Ti2Rh4AlGe [P4/nmm, #129] by r2SCAN → magnetic moment 0.00 Bohr magnetons per atom
YRu3Si2 [Imma, #74] by r2SCAN → magnetic moment 0.15 Bohr magnetons per atom
MgCoSe2 [R3m, #160] by r²SCAN+rVV10 → magnetic moment 0.00 Bohr magnetons per atom
gamma-InSe [R3m, #160] by r²SCAN+rVV10 → magnetic moment 0.00 Bohr magnetons per atom
Zr2Mo3Co [R-3m, #166] by r2SCAN → magnetic moment 0.00 Bohr magnetons per atom
La3Tb2Mg3 [Pn-3m, #224] by PBE (remark: 4f moments left out) → magnetic moment 0.00 Bohr magnetons per atom
NiTi2N2 [I4/mmm, #139] by r2SCAN → magnetic moment 0.00 Bohr magnetons per atom
Li2CaH4 [Cmmm, #65] by r2SCAN → magnetic moment 0.00 Bohr magnetons per atom
U3W2Co9B4 [P6/mmm, #191] by r2SCAN → magnetic moment 0.13 Bohr magnetons per atom
SnWO4 [I4_1md, #109] by r²SCAN+U → magnetic moment 0.33 Bohr magnetons per atom
Sr3TiIrO7 [I4mm, #107] by r2SCAN (remark: the magnetic order is undecided) → magnetic moment 0.08 Bohr magnetons per atom
LiMnF4 [R3, #146] by r²SCAN+U (remark: the magnetic order is undecided) → magnetic moment 0.00 Bohr magnetons per atom